formula; space group; method; transport spin polarisation Pt [%]; minimum plasma energy ħω_p over all directions [eV]; ħω_p (largest principal component) [eV]; resistivity–mean free path product [10⁻¹⁶ Ω m²]; resistivity × electron MFP, best axis [10⁻¹⁶ Ω m²]; resistivity × electron MFP, worst axis [10⁻¹⁶ Ω m²]
MnFe₂B₄; Immm; r2SCAN; 0.0; 2.01; 3.27; 21.9; 15.7; 34.2
YFeCo; Imma; r2SCAN; 19; 3.17; 3.76; 17.8; 14.5; 20.9
TcMnAs; P6̄2m; r2SCAN; 10; 1.68; 2.85; 27.0; 16.0; 41.0
L12 Mn₃Rh; -; r2SCAN; -49; 3.83; 3.83; 16.8; 16.8; 16.8
MnFe₂As; P4/mmm; r2SCAN; 50; 5.19; 5.44; 8.8; 8.7; 8.9
TiFeCo₂; Fm3̄m; r2SCAN; 65; 4.52; 4.52; 11.4; 11.4; 11.4
Fe₈N; I4/mmm; r2SCAN; -20; 2.74; 2.96; 21.7; 21.5; 22.2
LaFe₂P₂; I4/mmm; r2SCAN; 0.0; 1.98; 2.13; 31.5; 31.4; 31.6